Simulation summary

TASK run on Co1 Ge1 (space group P6_3/mmc, hexagonal) (remark: doubtful) finished: average vF = 5.264 10⁵ m/s